An In atom (bonded to 6 O at 2.16 to 2.33 Å) in amorphous oxide of In and Zn in the atomic ratio 2:1 (defect-free, quenched sample 3) was studied in DFT-r2SCAN (remark: such values missed their lab check, which had only other elements; a learned potential made the glass; the sign means little, as η is near 1), where its C_Q (e²qQ/h) of ¹¹⁵In equals -136 MHz and its η (EFG) equals 0.99.

Within DFT-r2SCAN, an In atom (with a share of the trapped electrons; neighbours O at 2.07, 2.19, 2.25 and 2.28 Å; nearest metal Ga at 2.68 Å; 1.69 Å from the defect) at an O vacancy (charge 0; the missing O was bonded to 2 In and 2 Ga; nearest metals In at 1.7 Å, Ga at 1.7 Å, In at 2.1 Å, Ga at 2.9 Å and Ga at 3.6 Å) in amorphous oxide of In and Ga in the atomic ratio 2:1 (remark: such values missed their lab check, which had only other elements; a learned potential made the glass; includes a lasting rearrangement of the glass) is found to have a C_Q (e²qQ/h) of ¹¹⁵In of -284 MHz and a η (EFG) of 0.20.